harmonic transition-state theory on rev-vdW-DF2 predicts that MoO₂Cl* → MoOCl* + O* on Mo(321) (remark: this method missed its lab check on barriers) has a log10 of the forward rate constant in s⁻¹ (200 °C) of 8.0, a log10 of the forward rate constant in s⁻¹ (300 °C) of 8.8, a log10 of the forward rate constant in s⁻¹ (400 °C) of 9.4 and a log10 of the backward rate constant in s⁻¹ (300 °C, per site at unit coverages) of 5.3. r2SCAN on r2SCAN+rVV10 geometries predicts that the reaction B-O + H2O → B-OH + H-O of one molecule with one B-O bond in boron-doped amorphous silica (4 B per 15 Si, Si₃₀B₈O₇₂ supercell) (at one 1.37 Å bond chosen for a low-energy saddle point, where the B under attack has 3 O neighbours and the leaving O has 1 B and 1 Si, its other bond lying at 124° to this one) (remark: the same calculation in r2SCAN+rVV10 missed its lab check on reaction energies; the glass is a bond-switching model) has a reaction energy (from the free gas and the empty glass, negative if favourable) of -0.49 eV. r2SCAN+rVV10 gives the band of the Si-O stretch of OH bonded to Si (mixed with the motion of the slab's own bonds; 4 modes per cell) at the reacting site before the step O-H* + Hf(NEtMe)4 → O-Hf(NEtMe)3* + HNEtMe on amorphous SiO₂ surface with 4.1 OH groups per nm² (A_cell = 1.5 nm²) (remark: such values missed their lab check in r2SCAN+rVV10; one small patch, and a learned potential made the glass) a harmonic wavenumber of the band's lowest mode of 917 cm-1, a harmonic wavenumber of the band's highest mode of 998 cm-1, a harmonic wavenumber (as seen by a field normal to the surface) of 992 cm-1 and a harmonic wavenumber (as seen by a field parallel to the surface) of 952 cm-1. HSE06 predicts that C_O in free-standing monolayer BiOCl (remark: such values missed their lab check) has a transition level above valence band (+2/-2) of 2.17 eV, a transition level below conduction band (+2/-2) of 1.60 eV and a transition level relative to the vacuum level (+2/-2) of -6.01 eV. r2SCAN on HSE06 geometries predicts that Fe on Si's site in diamond cubic Si (Fd-3m) (charge -1, spin 5/2, about Td symmetry, nucleus: Si with 4 Si at 2.35 to 2.36 Å, 5.94 Å from the atom with the most spin, mean of 12 alike) (remark: the isotropic part lacks core polarization) has an isotropic ²⁹Si hyperfine coupling a of -3.92 MHz and an axial ²⁹Si hyperfine coupling b (A∥ = a + 2b) of -0.57 MHz. HSE06 on r2SCAN geometries gives an O atom (of a hydroxyl; neighbours In at 2.07 Å (which has 5 O), Zn at 2.15 Å (4 O); H at 0.976 Å; 0.98 Å from the defect) at an O vacancy holding two H (charge +2; as one H on metal and a hydroxyl; the missing O was bonded to 2 In and 2 Zn; nearest metals Zn at 1.9 Å, In at 2.2 Å, In at 2.2 Å, Zn at 2.6 Å and Zn at 3.5 Å) in amorphous indium gallium zinc oxide with an atomic ratio of In:Ga:Zn = 2:1:1 (remark: such values missed their lab check; a learned potential made the glass) a quadrupole coupling C_Q of ¹⁷O of -5.73 MHz and a field-gradient asymmetry η of 0.87. r2SCAN with semicore states gives a Zn atom (bonded to 4 O at 1.94 to 2.00 Å) in amorphous indium gallium zinc oxide with an atomic ratio of In:Ga:Zn = 1:1:4 (defect-free quenched configuration #1) (remark: such values missed their lab check; a learned potential made the glass) a quadrupole coupling C_Q of ⁶⁷Zn of 10.7 MHz. r2SCAN+rVV10 with HSE06 band edges gives Zr on W's site in 2H-WSe2 (P63/mmc) (in the growth that favours it most, with chemical potentials relative to the elements of -2.88 eV for Zr and 0 eV for W) (remark: not checked against measurements) a formation energy with Fermi level at valence band top (charge -1) of 1.89 eV, a formation energy with Fermi level at valence band top (charge -2) of 2.65 eV and a formation energy with Fermi level in mid gap of 1.14 eV. r2SCAN predicts that a Ga atom (bonded to 4 O at 1.81 to 1.93 Å) in amorphous indium gallium zinc oxide with an atomic ratio of In:Ga:Zn = 2:2:1 (defect-free quenched configuration #1) (remark: such values missed their lab check; a learned potential made the glass) has a quadrupole coupling C_Q of ⁷¹Ga of 23.8 MHz and a field-gradient asymmetry η of 0.64. r2SCAN-D4//ωB97X-D3(BJ) predicts that dissociative electron attachment to gas-phase SiH₃(NC₄H₈) yielding H⁻ and SiH₂(NC₄H₈) (ligand: pyrrolidino) (remark: not checked against measurements) has a thermochemical threshold energy at 0 K of 2.87 eV. B2GP-PLYP-D3(BJ)//ωB97X-D3(BJ) gives the gas-phase dissociation AlMe2Et → AlMeEt + CH3 (remark: not checked against measurements) a bond dissociation energy at 0 K of 3.43 eV. RPBE//r2SCAN+rVV10 gives the reaction Sn (second layer) + Si (top layer) → Sn (top layer) + Si (second layer) (direct exchange between the top two layers; the two bonded atoms swap places directly, with no adatom or vacancy to help) on clean strained Si(001)-(2×1), ε_∥ = +3.0% (lateral cell area of 2.51 nm²) (remark: not checked against measurements) a reaction energy of -0.47 eV and a reaction energy (to the product, at the best site found) of -0.64 eV. r2SCAN predicts that Mg at the coincidence interface of Cu(111) with Ta-terminated WC-type TaN(0001) (most stable interstitial site, one solute atom per 0.66 nm², matched at 4:3 surface cells, rotated by 30°, TaN strained by -0.6% and -0.6%) (remark: not checked against measurements; an idealized interface, with no sites tried inside the TaN) has a segregation energy from a substitutional site in bulk Cu (negative if bound) of 1.24 eV. ωB97M-V/SMD//B3LYP-D4 predicts that the aqueous oxidation of the Si-Si bond of SiH3-SiH3 (a cluster model of silicon) by H2O2 with HF (one-step oxidation mechanism, with 3 additional explicit waters, etchant as a preformed complex at 1 M) (remark: this method missed its lab check) has a Gibbs energy of the reactant complex relative to the separated reactants (25 °C) of 27.0 kJ/mol, a Gibbs energy of the transition state relative to the separated reactants (2 Si-O bonds form, Si-Si breaks, O-O breaks and 4 H transfers, 25 °C) of 133.3 kJ/mol and a Gibbs energy of the product complex relative to the separated reactants (25 °C) of -481.1 kJ/mol. CCSD(T)//ωB97X-D3(BJ) gives the gas-phase dissociative ionization e⁻ + Si(allyl)Cl3 → SiCl3 + allyl⁺ + 2 e⁻ (remark: not checked against measurements) a thermochemical threshold energy at 0 K of 11.45 eV. RPBE//rev-vdW-DF2 gives Si-terminated hexagonal MoSi₂(101̄1) with adsorbed MoCl₂ (remark: the same calculation in rev-vdW-DF2 missed its lab check; a bond is so stretched that an adsorbate may be little more than its pieces; some starts fell apart, so it may be short-lived) a formation energy (against Mo(s), HCl(g) and H2(g)) of -1.45 eV. HSE06 ΔSCF on r2SCAN+rVV10 geometries predicts that a C atom (bonded to 3 F and C; one of 2 alike) of intact adsorbed hexafluoroacetylacetone (enol) on clean (1̄11) face of HfO₂ in the monoclinic phase (adsorption density 0.76 nm⁻²) (remark: not checked against measurements; at best metastable, as a reacted form is lower) has a core-level C 1s binding-energy shift (relative to C bonded to 3 F and C in gaseous Hhfac, 1.34, 1.34, 1.34 and 1.52 Å from its heavy neighbours) of -1.48 eV. ωB97M-V/SMD//B3LYP-D4 predicts that the rupture of the Si–O bond of the HSQ model compound SiH(OSiH₃)₂–OSiH₃ by the F⁻ anion in aqueous media (microsolvated by 3 extra waters, 1 mol/L etchant, associative route) (remark: this method missed its lab check) has an electronic energy of the reactant complex relative to the separated reactants of -29.4 kJ/mol, an electronic energy of the first transition state relative to the separated reactants (Si-F forms) of -44.2 kJ/mol, an electronic energy of the intermediate relative to the separated reactants (adduct) of -53.9 kJ/mol, an electronic energy of the second transition state relative to the separated reactants (Si-O breaks) of -12.1 kJ/mol and an electronic energy of the product complex relative to the separated reactants of -46.3 kJ/mol. r2SCAN-D4/SMD//B3LYP-D4 with no outer waters predicts that the aqueous conversion of [Cu(S2O3)(H2O)3]⁻ (roughly seesaw, singlet, ligand bound by 1 S) to [Cu(S2O3)(H2O)]⁻ (linear, singlet, ligand bound by 1 S) (balanced by liquid water; ligand, in any protonation state: thiosulfate) (remark: not checked against measurements) has a standard Gibbs energy change at 25 °C of 4.5 kJ/mol. PBEsol on r2SCAN geometries gives silicon impurity atoms dissolved in TiAl₃ (I4/mmm) (chemical-potential range limited by precipitation of the pure elements or by vacancies forming spontaneously, without other compounds as competing phases) (remark: the same calculation in r2SCAN missed its lab check; this route is in doubt) an equilibrium activation energy of diffusion by Al vacancies, from its most stable site (Ti-rich) of 2.83 eV and an equilibrium activation energy of diffusion by Al vacancies, from its most stable site (Al-rich) of 3.37 eV. r2SCAN-D4//ωB97X-D3(BJ) gives the dipolar dissociation (DD) channel e⁻ + BClBr → Br⁻ + [BCl]⁺ + e⁻ (gas phase) (remark: not checked against measurements) a thermochemical threshold energy at 0 K of 9.38 eV. rev-vdW-DF2 gives CH₂NC(ads) on CoAl(110) with Al/Co termination (remark: this method missed its lab check) a formation energy (against CH4(g), NH3(g) and H2(g)) of 2.82 eV. rev-vdW-DF2 predicts that the reaction Ni(CH2CHCH2)(Cp)* → Ni(CH2CHCH2)* + (Cp)* on Ni/Si-terminated NiSi(111) precovered with 2.6 Si per nm² (lateral cell area: 1.16 nm²) (remark: DFT didn't follow the whole path) has a Ni-C distance in the transition state (breaking bond) of 3.28 Å, a magnitude of the transition state's imaginary frequency (rigid slab) of 54 cm-1, a net Bader charge on the adsorbate in the transition state of -1.31 e and a zero-point correction to the forward barrier of -0.07 eV. B2GP-PLYP-D3(BJ)//ωB97X-D3(BJ) gives gaseous MoO(OMe)⁺ (triplet, cation of: methoxooxomolybdenum) (remark: the singlet is spin-contaminated, so the true gap is probably about twice this) an electronic energy of the singlet relative to the triplet of 0.28 eV. r2SCAN predicts that the V_Al–F complex in Al₃Sc (Pm3̄m) (remark: not checked against measurements) has a log10 of the vacancies per host atom needed to trap half of the F (100 °C) of -17.0, a log10 of the vacancies per host atom needed to trap half of the F (400 °C) of -9.6 and a log10 of the vacancies per host atom needed to trap half of the F (800 °C) of -6.2. optB88-vdW//r2SCAN+rVV10 predicts that the reaction O-H* + Mo(MeCp)(CO)2(NO) → O-Mo(CO)2(NO)* + MeCpH (Mo(MeCp)(CO)2(NO) = dicarbonyl(methylcyclopentadienyl)(nitrosyl)molybdenum) on amorphous TiO2 with 4.1 OH per nm² (1.46 nm² cell) (remark: not checked against measurements; one patch of a glass that a learned potential made) has a reaction energy (from the separated reactants to the adsorbed products) of -0.77 eV, a reaction energy (from the separated reactants to the separated products) of 0.45 eV and a desorption energy of the gaseous product of 1.22 eV. RPBE gives Si_{Co} in hcp Co (P6₃/mmc) (remark: this method missed its lab check) a change in formation energy at a hydrostatic volume change of -1.5% of -16 meV, a change in formation energy at a hydrostatic volume change of +1.5% of 13 meV, a change in formation energy at -2% biaxial strain in the (001) plane of -50 meV, a change in formation energy at +2% biaxial strain in the (001) plane of 2 meV, a change in formation energy at -1% strain under uniaxial stress along [100] of -7 meV and a change in formation energy at +1% strain under uniaxial stress along [100] of 1 meV. RPBE predicts that the Σ59 (7-13)[11-2] symmetric tilt grain boundary in rock-salt ZrN (remark: not checked against measurements) has a work of separation of 1.63 J/m². r2SCAN ΔSCF on r2SCAN+rVV10 geometries gives a C atom (bonded to O and 2 C) of intact adsorbed acetone on Ir(111) with a quarter monolayer of O adsorbed at fcc hollows in a (2×2) pattern (adsorption density 0.98 nm⁻²) (remark: not checked against measurements) a core-level C 1s binding-energy shift (relative to C bonded to O and 2 C in gaseous acetone, after adding the adsorbate-free surface's work function) of -1.98 eV, an initial-state part of the C 1s shift (relative to C bonded to O and 2 C in gaseous acetone, after adding the adsorbate-free surface's work function) of 2.28 eV and a final-state (screening) part of the C 1s shift (relative to C bonded to O and 2 C in gaseous acetone, after adding the adsorbate-free surface's work function) of -4.26 eV. rev-vdW-DF2 predicts that CH₃N(CH₂)CH₃* → CH₃N(CH)CH₃* + H* on Rh(111) (remark: not checked against measurements) has a reaction energy (each species adsorbed separately) of -0.20 eV. r2SCAN + T-matrix and Boltzmann transport gives interstitial O in zinc-blende AlAs (F-43m) (neutral) (remark: this method missed its lab check; rough, as an atom is too loosely held to be harmonic) a lattice thermal conductivity at 300 K (1e17 defects/cm³) of 100 W/(m K), a lattice thermal conductivity at 300 K (1e18 defects/cm³) of 98.3 W/(m K), a lattice thermal conductivity at 300 K (1e19 defects/cm³) of 84.0 W/(m K), a lattice thermal conductivity at 300 K (1e20 defects/cm³) of 45.0 W/(m K) and a lattice thermal conductivity at 300 K (1e21 defects/cm³) of 16.6 W/(m K). r2SCAN gives wurtzite-structure GaN with 33.3% of its cation sites occupied by Y ((0001) growth plane, +2% biaxial strain, one quasi-random Ga₃₂Y₁₆N₄₈ simulation cell, free of domain walls) (remark: not checked against measurements) an elastic constant C11 of 220 GPa, an elastic constant C12 of 112 GPa, an elastic constant C13 of 105 GPa, an elastic constant C33 of 200 GPa and an elastic constant C44 of 73 GPa.